Simulation summary

[DD-RSH-CAM] Au2Br6Sn [R-3, rhombohedral], external pressure of 4 GPa: computed smallest direct gap = 2.053 eV
[LDA] 4H-carborundum: computed smallest direct gap = 3.329 eV; vs lab value: SiC (cubic, F-43m): smallest direct gap 6.0 eV (300 K)
[PBEsol] Mg2S3Sr [P-3m1, trigonal]: computed smallest direct gap = 2.908 eV
[HSE06] GePtS3Se [C2/m, monoclinic]: computed smallest direct gap = 1.498 eV
[HISS] MoS6SnW [Cm, monoclinic]: computed smallest direct gap = 1.134 eV
[mTASK] BaInSiH [P3m1], on the lattice of BaInGeH: computed smallest direct gap = 1.490 eV
[optB88-vdW] SiGe [Pmma]: computed smallest direct gap = 0.628 eV
[PBE0] Cu2SSe3SiZn [Cm, monoclinic], (001) biaxial strain, ε = +1.6%: computed smallest direct gap = 2.341 eV, energy relative to the unstrained cell = 2.886 meV/atom, mean in-plane stress, positive in tension = 1.384 GPa